Computed values

## Rb2Cs3I5, slab model of the (100) surface, around 8 Å thick, {211} surface in the parent cubic setting, substitutional Na on the outermost Cs sites
DFT (LDA) results
conduction band minimum below the vacuum level: 2.5 eV

## Zn2IrY3Mg3 (10-10) [P-62m], 18.5-Å-thick slab
mTASK results
DOS within ~0.2 eV of EF: 0.852 states/eV per atom

## CrAgSrSe3 [P2_1/m]
PET-OMat-S (machine-learned potential) results
E_form: -0.9 eV atom⁻¹

## Cs3SO4F [P-43m], O_i[0] defect, 36-atom cell, chemical potentials of the pure elements
WC results
remark: doubtful: it includes the strain energy of another functional's geometry
defect formation enthalpy ΔHf: 2.9 eV

## Al6Ti12C5N [P-31m]
DFT (LDA) results
remark: doubtful: it includes the strain energy of another functional's geometry
ΔE_mix vs. P63/mmc Ti2AlN and P63/mmc Ti2AlC: -5.540 meV per atom

## Ir3Cr [Pm-3m]
DFT (r2SCAN) results
volume per atom: 14 Å³/atom

## RbZnP [P63/mmc], (11-20) surface, 10.1 Å film
PBEsol+U results
ionization potential: 3.6 eV

## Sc3ZnAl3Si2 [P-62m], (10-10) surface, 17.4 Å film
hybrid DFT (HSE06) results
DOS within ~0.2 eV of EF: 0.306 states/eV per atom

## Cu2I3 [Cc], Zn substituting for Cu (site 2 of 2), 1 in 12
PBEsol+D3(BJ) results
DOS within ~0.4 eV of EF: 0.857 states/eV per atom

## SnCu2Sr [P6_3/mmc]
PET-OMAD-S (machine-learned potential) results
volume per atom: 22 Å³/atom

## beta-Cr2N [P-31m]
hybrid DFT (HSE06) results
DOS within ~0.4 eV of EF: 0.668 states/eV per atom

## Pt2Mg5Ba [Immm]
v2-sregTM results
DOS within ~0.2 eV of EF: 0.546 states/eV per atom

## CuPd7P2 (100) [I4/mmm], 5.8-Å-thick slab
DFT-PBEsol results
WF: 4.8 eV

## GaCuZrGe [P4/nmm], Li_Cu defect, 1 of 8 replaced
DFT (LDA) results
DOS within ~0.4 eV of EF: 0.496 states/eV per atom

## Mg2SiO4 (dimagnesium silicate) [P-3m1], As_Si defect, 1 of 6 replaced
DD-PBE0 results
theoretical HOMO-LUMO gap: 3.572 eV
net magnetic moment of the simulation cell (spin only): 1 μB
maximum local spin moment: 0.308 μB

## Mn2V6Ti (100) [C2/m], 4.4-Å-thick slab
DFT-PBEsol results
remark: doubtful
DOS within ~0.2 eV of EF: 1.150 states/eV per atom
DOS spin polarization near EF: 6.22 %
maximum local spin moment: 2.849 μB